## RuRh2Pt (I-4m2), (100) surface, 5.7 Å film
r2SCAN meta-GGA results
mean nearest-neighbour (NN) spacing: 2.637 Å
film thickness t from the outermost nuclear positions: 3.700 Å
min. internuclear distance: 2.620 Å